When eta2-CuAl(3 1 1) surface is calculated with DFT (r2SCAN), the work function Φ is 4.67 eV.

We ran hybrid DFT (HSE06) on rhombohedral RuBe2H6 (space group R-3, rhombohedral) and found that its calculated energy gap is 4.35 eV.

When Rb8Pd3PtGe4O16 (space group P-4) is calculated with DFT (r2SCAN), the theoretical density is 4.29 g/cm³, the formation energy ΔEcp relative to the most competing phases is 82 meV per atom and the cohesion energy is 4.11 eV/atom.

We ran DFT (r2SCAN) on hexagonal RbHf3N4 (space group P63mc, hexagonal) and found that its calculated energy gap is 0.00 eV.

When rhombohedral SrLaMgFeO6 (space group R3, rhombohedral) is calculated with hybrid DFT (HSE06), the calculated lowest direct bandgap is 2.37 eV.

When monoclinic PbGe2O5 (space group P21/c, monoclinic) is calculated with G₀W₀@r2SCAN, before the exciton, the one-shot GW bandgap before subtracting the exciton binding energy is 5.43 eV.

When orthorhombic Mo2NiPt3 (space group Pmmn, orthorhombic) is calculated with DFT (r2SCAN), the average volume per atom is 14.4 Å3/atom.

We ran r2SCAN+rVV10 on tetragonal GaGeSe4 (space group I-42m, tetragonal) and found that its rigidity modulus is 14 GPa and its Young's modulus is 35 GPa.